Calculated properties

With GGA-PBEsol, we obtain for a (10-10)-oriented film of CaMgAu2 (thickness t ≈ 9 Å (ordered-cell indices), Pd substitution at the outermost Au sites) an average nearest-neighbor distance of 2.732 Å, a height difference Δz between the highest and lowest atoms of 7.831 Å and a substituent–host nearest-neighbor distance in the film of 2.514 Å. With GGA-PBEsol, we obtain for a (101)-oriented tetragonal La4PdNi surface [P4/mcc, No. 124] (7.1 Å thick film) an average nearest-neighbor distance of 2.811 Å, an extent of the slab's atomic coordinates along the surface normal of 5.119 Å and a shortest nearest-neighbor distance of 2.655 Å. With r²SCAN, we obtain for a (010)-oriented orthorhombic NbW surface [Amm2, No. 38] (9.6 Å thick film) an average nearest-neighbor distance of 2.627 Å, an extent of the slab's atomic coordinates along the surface normal of 8.187 Å and a shortest nearest-neighbor distance of 2.459 Å. Calculations on a (110)-oriented tetragonal Mg3HfPd4 surface [P4/mmm, No. 123] (11.5 Å thick film) with r²SCAN yield an average nearest-neighbor distance of 2.699 Å, an extent of the slab's atomic coordinates along the surface normal of 9.321 Å and a shortest nearest-neighbor distance of 2.609 Å. With GGA-PBEsol, we obtain for a (10-10)-oriented film of Ca6PdBi2 (thickness t ≈ 7 Å (ordered-cell indices), Mg substitution at the outermost Ca sites) an average nearest-neighbor distance of 3.053 Å, a height difference Δz between the highest and lowest atoms of 4.848 Å and a substituent–host nearest-neighbor distance in the film of 2.958 Å. Calculations on a (110)-oriented tetragonal TiCo2Al2 surface [I4mm, No. 107] (11.9 Å thick film) with r²SCAN yield an average nearest-neighbor distance of 2.418 Å, an extent of the slab's atomic coordinates along the surface normal of 10.20 Å and a shortest nearest-neighbor distance of 2.359 Å. With GGA-PBEsol, we obtain for a (101)-oriented tetragonal RhCo surface [I4_1/amd, No. 141] (13.0 Å thick film) an average nearest-neighbor distance of 2.495 Å, an extent of the slab's atomic coordinates along the surface normal of 11.85 Å and a shortest nearest-neighbor distance of 2.391 Å. Calculations on a (100)-oriented monoclinic In8Sn3 surface [C2/m, No. 12] (10.2 Å thick film) with r²SCAN yield an average nearest-neighbor distance of 3.107 Å, an extent of the slab's atomic coordinates along the surface normal of 9.433 Å and a shortest nearest-neighbor distance of 3.035 Å.